Simulation summary

When cubic Pd6BBi2 (Fm-3m, #225) is calculated with PET-OMat-S (machine-learned potential), the G_H is 16.38 GPa, the polycrystalline Young's modulus (Hill) is 46.95 GPa, the second-order elastic constant C11 is 139.9 GPa, the second-order elastic constant C12 is 105.0 GPa, the second-order elastic constant C44 is 15.71 GPa and the ν_H is 0.433.

When L12 MnPt3 (Pm-3m, #221) is calculated with BLYP, the net spin moment is 1.07 Bohr magnetons per atom. As measured, MnPt3 (Pm-3m) has a saturation moment per atom of 1.03 μB (Cu3Au type, 77 K).